Computed values

Within transition-state theory on rev-vdW-DF2//r²SCAN+rVV10, bis(ethylcyclopentadienyl)ruthenium adsorbed on a full inhibitor layer of bis(dimethylamino)dimethylsilane (bound by SiMe2(NMe2)2 + H* → SiC4H12N* + C2H7N; 1.8 per nm²), less one molecule per cell, on amorphous Al2O3 with 7.2 OH per nm² (1.11 nm² cell, gas at 10 Pa) (remark: not checked against measurements; one patch of a glass that a learned potential made; the slab has a lower form; with estimated vibrations) is found to have a log10 θeq of the intact molecule at 250 °C, neglecting reactions of -5.0.
Within r²SCAN on HSE06 geometries, the molybdenum interstitial in baddeleyite-type HfO₂ (charge +1, spin 1/2, about C1 symmetry, nucleus: O with 4 Hf at 2.15 to 2.40 Å and 1 Mo at 2.20 Å, 2.2 Å from the atom with the most spin) is found to have a ¹⁷O quadrupole coupling constant of -2.14 MHz and a net spin within the atom's Voronoi cell of 0.021 electrons.
the dissociation of adsorbed CH₃NH₂ into adsorbed CH₂NH₂ and H on Ru(101̄1) was studied in r²SCAN+rVV10//rev-vdW-DF2 (remark: the same calculation in rev-vdW-DF2 missed its lab check), where its Ea from the adsorbed reactant equals 0.58 eV and its Ea,app (from the gas-phase reactant) equals -0.98 eV.
the reaction SiH3Cl* → SiH2Cl* + H* on Si-terminated tetragonal MoSi2(112) precovered with 12.1 O per nm² (1.24 nm² cell) was studied in r²SCAN+rVV10//rev-vdW-DF2 (remark: the same calculation in rev-vdW-DF2 missed its lab check on clean surfaces' barriers; the layer has a lower arrangement that the search missed; the surface itself rearranges; may include a further rebuilding of the surface), where its Ea,app (from the gas-phase reactant) equals 0.97 eV.
Within rev-vdW-DF2, SiH₃CH₃* → CH₃* + SiH₃* on Si-terminated Mo₃Si(110) (remark: not checked against measurements) is found to have a reaction energy for separately adsorbed reactants and products of 0.18 eV.
AlH₂(C5H7O2) at the Al/Sc-terminated Al₃Sc (111) surface (acac: acetylacetonate) was studied in detailed balance with unit sticking on r²SCAN+rVV10//rev-vdW-DF2 (remark: the same calculation in rev-vdW-DF2 missed its lab check on binding energies), where its log10(k_des/s⁻¹) at 200 °C equals -0.4, its log10(k_des/s⁻¹) at 300 °C equals 3.1 and its log10(k_des/s⁻¹) at 400 °C equals 5.5.
Within rev-vdW-DF2//r²SCAN+rVV10, the reaction Ru(EtCp)2 → C14H17Ru* + H* (by C-H scission; Ru(EtCp)2 = bis(ethylcyclopentadienyl)ruthenium) on Co(0001) (clean surface) (supercell area of 0.84 nm²) (remark: not checked against measurements) is found to have a reaction energy to the adsorbed products, relative to the separated reactants of -1.28 eV.
Within PBE0-D3(BJ)//ωB97X-D3(BJ), the gas-phase dissociative ionization e⁻ + Ba(OH)2 → Ba(OH)⁺ + OH + 2 e⁻ (remark: not checked against measurements) is found to have a 0 K thermochemical threshold energy of 8.85 eV.
The reaction H* + H* → H2(g) (recombinative desorption) at neighbouring atoms of two dimers in one row (Si-H and Si-H) on H-covered Si(001)-2×1, with one Ge atom just under the site (2.36 nm² cell) was studied in HSE06-D3(BJ)//r²SCAN+rVV10 (remark: r2SCAN+rVV10 missed its lab check on barriers), where its activation energy equals 2.30 eV, its activation energy of the reverse reaction starting from the adsorbed products equals 0.04 eV and its overall energy barrier including desorption (largest rise from any state to a later one) equals 2.34 eV.
Ga₃Ni₂ (P3̄m1, #164) was studied in r²SCAN (remark: not checked against measurements), where its contribution of open sheets to the total Fermi surface area equals 75 %, its contribution of closed hole sheets to the total Fermi surface area equals 19 % and its relative Fermi surface area of closed electron-like pockets equals 6 %.
Within a collision-limit estimate on ωB97M(2)//PBE0-D3(BJ), the gas-phase reaction SeH(NHMe) → SeH + NHMe (remark: not checked against measurements) is found to have a log10 of an upper bound on the high-pressure rate constant in s⁻¹ at 200 °C of -7.1, a log10 of an upper bound on the high-pressure rate constant in s⁻¹ at 300 °C of -2.8 and a log10 of an upper bound on the high-pressure rate constant in s⁻¹ at 400 °C of 0.3.
a short-circuited thin-film capacitor of (001)-oriented P4mm KNbO₃ contacted by the IrO₂ planes of two SrIrO₃(001) electrodes (17 cation planes thick, ending in KO, cubic perovskite SrIrO3 strained to fit the film, abrupt single-domain model, planes counted from the interface that the polarization points away from) was studied in r²SCAN+rVV10 (remark: not checked against measurements), where its out-of-plane polar shift between the cation and anion sublattices at cation layer 13 equals 0.04 angstrom, its out-of-plane polar shift between the cation and anion sublattices at cation layer 14 equals 0.08 angstrom, its out-of-plane polar shift between the cation and anion sublattices at cation layer 15 equals 0.05 angstrom, its out-of-plane polar shift between the cation and anion sublattices at cation layer 16 equals 0.07 angstrom and its out-of-plane polar shift between the cation and anion sublattices at cation layer 17 equals 0.12 angstrom.
An O atom (bonded to 2 In, 1 Ga and 1 Zn at 1.94 to 2.18 Å) in amorphous indium gallium zinc oxide with an atomic ratio of In:Ga:Zn = 3:2:1 (sample 1, generated by quenching, no defect introduced) was studied in LAK on r²SCAN geometries (remark: such values missed their lab check; a learned potential made the glass), where its nuclear quadrupole coupling constant C_Q of ¹⁷O equals -2.55 MHz.
a freestanding (100)-oriented tetragonal ZrO₂ (P42/nmc) thin film with a thickness of 8 cation layers (orientation given for a 3.6 × 3.6 × 5.2 Å bulk cell, each surface carrying 1 adsorbed H₂O per 37 Å²) was studied in one-shot HSE06 on r²SCAN+rVV10 orbitals and geometries (remark: not checked against measurements; it may have no barrier to the lower form; sensitive to the arrangement of H; only metastable; the k-mesh can miss a band edge), where its electron affinity from the bulk CBM, averaged over both surfaces equals 1.69 eV.
polar Pca2₁ HfO₂ containing Sc on 12.5% of cation sites together with compensating O-site vacancies on 3.12% of O sites (fully relaxed, single Hf₂₈Sc₄O₆₂ SQS) was studied in HSE06 (remark: not checked against measurements), where its cell length a equals 5.219 angstrom, its lattice constant b equals 5.044 angstrom and its unit-cell edge c equals 5.071 angstrom.
the gas-phase reaction Al(CH3)3 + Si(OH)2(OSiH3)2 → Al(OSi(OH)(OSiH3)2)(CH3)2 + CH4 (second reactant: a molecular model of a geminal silanol; surface modeled: silica) was studied in ωB97M-V//ωB97X-D3(BJ), where its Eckart tunneling coefficient of the highest-lying transition state at 100 °C equals 1, its Eckart tunneling coefficient of the highest-lying transition state at 200 °C equals 1, its Eckart tunneling coefficient of the highest-lying transition state at 300 °C equals 1 and its Eckart tunneling coefficient of the highest-lying transition state at 400 °C equals 1.
Within rev-vdW-DF2, Ir(EtCp)(cod) adsorbed on Ir(111) precovered with 7.4 O per nm² (1.61 nm² cell, cod: 1,5-cyclooctadiene) (remark: includes a transfer of charge that depends on the cell, and is probably overstated) is found to have a maximum C–C bond distance in the adsorbate of 1.54 angstrom and a r_max(Ir–C), adsorbate-internal bonds of 2.30 angstrom.
An O atom (neighbours Zn at 1.83 Å (which has 3 O), Ga at 1.85 Å (4 O), Zn at 1.95 Å (5 O); 3.45 Å from the defect) at an O vacancy holding one H (charge -1; as H on metal; the missing O was bonded to 1 Ga and 2 Zn; nearest metals Ga at 1.8 Å, Zn at 2.0 Å, Zn at 2.6 Å, Zn at 3.2 Å and Zn at 3.7 Å) in amorphous indium gallium zinc oxide with an atomic ratio of In:Ga:Zn = 1:1:2 was studied in LAK ΔSCF on r²SCAN geometries (remark: not checked against measurements; a learned potential made the glass; it may ionize in a larger cell; metals trap two of the electrons, and in HSE06 such forms are almost never as stable as charge +1; includes a lasting rearrangement of the glass; without the cell's charged background, about 0.2 eV higher per unit of positive charge), where its ΔBE(O 1s) relative to the O mean in the defect-free film equals -0.06 eV.
The antiphase boundary on (110) in GaAs (F-43m) (after sliding sideways from the ideal structure, under 3% compressive strain along the plane's normal, counting the work against that constant stress, repeated every 29 Å) was studied in r²SCAN (remark: not checked against measurements), where its calculated band-gap shrinkage equals 0.251 eV, its valence band maximum relative to that of the perfect crystal equals 0.241 eV and its CBM shift relative to the perfect crystal equals -0.011 eV.
borosilicate glass with 4 B per 15 Si and one extra Mo atom (charge q = +3, EF − E_VBM = Eg/2, mean of the per-cell minimum-energy sites) was studied in HSE06 on r²SCAN geometries (remark: not checked against measurements; the glass is a bond-switching model), where its solution energy referenced to the isolated Mo atom equals 2.70 eV.
An O atom (of a hydroxyl; neighbours Zn at 2.05 Å (which has 5 O), In at 2.15 Å (6 O); H at 0.971 Å; 0.97 Å from the defect) at interstitial H (charge -1; as a hydroxyl; nearest metals Zn at 2.7 Å, In at 2.7 Å, Ga at 3.0 Å, Ga at 3.1 Å and In at 3.2 Å) in a-InGaZnO₄ at a low density of 5.24 g/cm³ was studied in LAK ΔSCF on r²SCAN geometries (remark: a learned potential made the glass; metals trap two of the electrons, and in HSE06 such forms are almost never as stable as charge +1; includes a lasting rearrangement of the glass; without the cell's charged background, about 0.2 eV higher per unit of positive charge), where its ΔBE(O 1s) relative to the O mean in the defect-free film equals 0.58 eV.
V_O near the a-HfO₂/a-In₃GaZn₂O₈ interface (6.4 Å into the amorphous In3GaZn2O8 from interface 1, total charge +2, reaction: H in the O vacancy + H on a nearby anion → the vacancy + H2) was studied in r²SCAN (remark: one path at one site in one model; an end point may not be fully relaxed; the reactants have a lower arrangement; not checked against measurements), where its ΔE‡ (forward) equals 1.33 eV and its EFS − EIS equals 0.59 eV.
Within r²SCAN+rVV10, the reaction H* + H* → H2(g) (recombinative desorption) at two bonded surface atoms (Si-H and C-H) on H-saturated 4H-SiC(112̄0) (surface supercell of 1.07 nm²) (remark: this method missed its lab check on barriers) is found to have an activation energy of 3.48 eV and an activation energy of the reverse reaction starting from the adsorbed products of 0.51 eV.
Within PBEsol, polar orthorhombic (Pca21) HfO2 with Sr on 3.12% of the cation sites and compensating vacancies on 1.56% of the O sites ((001) film at -2% biaxial strain, one quasi-random Hf31SrO63 cell) (remark: not checked against measurements) is found to have a cell length a of 5.135 angstrom, a lattice constant b of 4.922 angstrom and a unit-cell edge c of 5.135 angstrom.